First-principles data

PBEsol run on HgLiTe (mercury lithium telluride) in Pnma, (100) slab, t_film = 15.7 Å (remark: doubtful: the cells may differ in a second way, such as a distortion that only some of them made, so their differences needn't come from the stated change) finished: surface energy per unit area = 0.32 J/m^2
r2SCAN run on GeSiCSn in R3m, (11-20) slab, t_film = 7.4 Å (remark: doubtful: it includes the strain energy of another functional's geometry) finished: surface energy per unit area = 1.25 J/m^2
PBEsol run on ZnO in F-43m, (110) surface, 8.1 Å film finished: surface energy per unit area = 1.05 J/m^2
PET-OMat-S (machine-learned potential) run on TiNiGe (titanium nickel germanide) in Pnma, (100) slab, t_film = 6.1 Å finished: surface energy per unit area = 1.92 J/m^2
PET-OMat-S (machine-learned potential) run on hexagonal close-packed Li, (0001) slab, t_film = 10.0 Å finished: surface energy per unit area = 0.45 J/m^2
PBEsol run on WMoSi4 in Cmmm, (010) surface, 11.7 Å film finished: surface energy per unit area = 2.73 J/m^2
PBEsol run on alpha-PbF2, (010) slab, t_film = 7.7 Å finished: surface energy per unit area = 0.28 J/m^2
PBE run on Ge3C in P3m1, (11-20) surface, 5.5 Å film finished: surface energy per unit area = 0.35 J/m^2